First-principles data

## Cd3 S1 Se2 [Cm], -1% uniaxial deformation along [001]
PBEsol results
harmonic mean of the directional hole effective masses: 0.235 m_0
strain energy: 0.568 meV/atom
uniaxial normal stress (compression negative): -0.587 GPa

## half-Heusler HfPtGe [F-43m]
GLLB-SC results
harmonic mean of the directional hole effective masses: 0.280 m_0

## La2AuCuSe4 [Pma2], -3.6% biaxial strain in the (001) plane, other dimensions held
PBEsol results
harmonic mean of the directional hole effective masses: 0.766 m_0
strain energy: 28.72 meV/atom
direction-averaged in-plane stress σip (positive for tension): -5.936 GPa

## SnGeSi2O8 [Cmm2], -1.6% biaxial strain in the (100) plane
PBEsol+D3 results
harmonic mean of the directional hole effective masses: 1.359 m_0

## O7 Sr2 Ta2 [Fd-3m], cell parameters taken from Ca₂Ta₂O₇
PBE results
harmonic mean of the directional hole effective masses: 1.288 m_0

## gamma-GaSe, (0001) plane strained biaxially by +1.2%
rev-vdW-DF2 results
harmonic mean of the directional hole effective masses: 0.132 m_0
strain energy: 2.108 meV/atom
direction-averaged in-plane stress σip (positive for tension): 1.215 GPa
experiment: GaSe (phase not stated): hole mass = 0.5 m_e (density-of-states, approximate value, p-type, Hall constant)

## O8 Si3 Ti1 [R3m]
LDA results
remark: doubtful: the differences between the cells may be largely numerical noise or rounding
harmonic mean of the directional hole effective masses: 1.458 m_0

## In1 O3 Sc1 [R32]
PBEsol results
remark: doubtful
harmonic mean of the directional hole effective masses: 1.363 m_0

## ilmenite-type MnNiO₃ [R-3]
PW91 results
remark: not the ground state
harmonic mean of the directional hole effective masses: 1.559 m_0
largest local spin magnetic moment μ_spin: 2.898 μ_B
experiment: ordered moment = 2.2 μB (for Mn, neutron diffraction)

## TiGe3C4 [P3m1]
WC results
harmonic mean of the directional hole effective masses: 0.518 m_0

## Mg1 Te3 Zn2 [Imm2]
r2SCAN results
harmonic mean of the directional hole effective masses: 0.297 m_0

## Nb1 O4 Y1 [P2₁]
optB86b-vdW results
harmonic mean of the directional hole effective masses: 1.773 m_0

## PbSnCl4 [R-3m]
GLLB-SC results
harmonic mean of the directional hole effective masses: 1.923 m_0

## ordered Ca₀.₅Sr₀.₅TiO₃ [P4mm]
PBE results
remark: doubtful
harmonic mean of the directional hole effective masses: 1.481 m_0

## NaHSeO4 [P21/c]
SCAN results
remark: doubtful
harmonic mean of the directional hole effective masses: 6.471 m_0

## O3 Si1 Zn1 [Ibam], +1.5% [100] uniaxial strain, lateral dimensions fixed
r2SCAN results
harmonic mean of the directional hole effective masses: 1.558 m_0
strain energy: 1.364 meV/atom
uniaxial normal stress (compression negative): 2.117 GPa

## Al2 O5 Sn1 [Cmcm], (001) plane strained biaxially by +0.8%
PBEsol results
remark: doubtful
harmonic mean of the directional hole effective masses: 1.373 m_0

## ordered Hf₀.₂₅Zr₀.₂₅Ti₀.₅O₂ [P422], -4.5% [110] uniaxial strain, lateral dimensions fixed
SCAN results
remark: doubtful
harmonic mean of the directional hole effective masses: 1.907 m_0

## Al4 N3 P1 [P-6m2]
r²SCAN+D3(BJ) results
harmonic mean of the directional hole effective masses: 1.677 m_0

## 51R-SiC [R3m], +2% biaxial strain in the (0001) plane, other dimensions held
PBEsol results
harmonic mean of the directional hole effective masses: 0.523 m_0
strain energy: 14.63 meV/atom
direction-averaged in-plane stress σip (positive for tension): 11.15 GPa
experiment: unstrained SiC (α, P63mc): hole mass = 1 m_e (weighted average)

## ordered AgTa₀.₅Nb₀.₅O₃ [C2/c]
PW91 results
remark: doubtful
harmonic mean of the directional hole effective masses: 2.112 m_0

## TiSiO4 [P2], +3% biaxial strain in the (010) plane
PBE results
remark: doubtful
harmonic mean of the directional hole effective masses: 2.181 m_0

## ordered LiTa₀.₅Nb₀.₅O₃ [R3]
PBE results
harmonic mean of the directional hole effective masses: 2.125 m_0

## CsBiF4 [R-3m], at 1.5 GPa
PBEsol results
harmonic mean of the directional hole effective masses: 1.763 m_0